Calculated properties

formula  symmetry  system  theory  remark  result
BiSbO4  #52  5 GPa  DFT-LDA  -  calculated minimum vertical band gap 2.637 eV
PdPtGeSi  #6  in the CoPtGeSi lattice  DFT (PBE)  -  DOS within ~0.2 eV of EF 0.234 states/eV per atom
AgMnO2  #166  -  DFT (PBEsol)  -  net magnetization 0.56 Bohr magnetons per atom
ZrCu  #129  -  DFT (PBEsol)  -  DOS within ~0.2 eV of EF 0.591 states/eV per atom; average electron speed at the Fermi level 4.728 10⁵ m/s; direction-averaged Drude plasma frequency 5.041 eV; in-plane Drude plasma frequency 5.277 eV; Drude plasma frequency for light polarized along c 4.533 eV; ρ × λ (directional average) 10.41 10⁻¹⁶ Ω m²
Ga3P2As  #156  -  WC  without LO-TO splitting  highest Γ-point phonon frequency 372 cm⁻¹
TiPt2SeTe5  P3m1  -  DFT-LDA  -  net magnetization 0.00 Bohr magnetons per atom
CoPt2NiSi4  #6  3 GPa  DFT (PBEsol)  -  calculated E_gap 0.00 eV
ordered InP0.5Sb0.5  #156  -  DFT (PBE)  -  formation energy per atom -0.12 eV per atom
Co4Cu  #8  -  DFT (PBEsol)  -  calculated E_gap 0.00 eV
TaIrCoNi  Pmmm  -  DFT (PBEsol)  -  volume 12.8 A^3/atom
Ni3Sn3Si  #8  -  DFT (r2SCAN)  -  DOS within ~0.2 eV of EF 0.371 states/eV per atom
2H-SiC  #186  uniaxially strained by -1% along [0001]  PET-OMAD-S (machine-learned potential)  -  E_strain 1.795 meV/atom; uniaxial stress σ (positive in tension) -5.621 GPa